- pristine (111) facet of Ni, ordered monolayer of the thiol C12H23F3S (R-SH → RS* + ½ H2, R = 12,12,12-trifluorododecyl), 3.21 molecules per nm², 1 per cell: rev-vdW-DF2 (remark: not checked against measurements; uncertain by about 0.2 μB) Δμ_spin of the ferromagnetic slab (coated − uncoated) -0.7 μB per molecule